Computed values

## epsilon-tantalum nitride (space group P-62m)
r2SCAN+rVV10//rev-vdW-DF2 results
remark: not checked against measurements
E_f: -1.4 eV per atom
experiment: TaN (phase not stated): formation enthalpy -58.2 kcal/mol, or -1.26 eV/atom (298 K)

## monoclinic hafnia, pair made of a Ti-on-Hf substitution and an O vacancy defect, charge -2, spin 1, on the O site with 4 Hf at a mean 2.20 Å, about C1 symmetry, nucleus: Hf with 7 O at 2.07 to 2.26 Å, 3.39 Å from the atom with the most spin
HSE06 results
remark: hardly checked against measurements for such a metal; the isotropic part lacks core polarization
isotropic hyperfine coupling constant of ¹⁷⁷Hf: 3.60 MHz
¹⁷⁷Hf dipolar HFC A_dip (A∥ = A_iso + 2A_dip): -0.12 MHz

## N_S in free-standing monolayer 2H-MoS2
HSE06 results
remark: such sites, shapes and spins missed their lab check
net magnetic moment from spin at q = -1: 0.0 Bohr magnetons
minimum N–Mo distance for defect charge -1: 2.00 Å
Bader charge on N (q = -1): -1.18 e

## electron-attachment-induced fragmentation of vapor-phase TaO2(OH) into TaO(OH)⁻ and neutral O
r2SCAN-D4//ωB97X-D3(BJ) results
remark: not checked against measurements
E_th (thermochemical, 0 K): 5.69 eV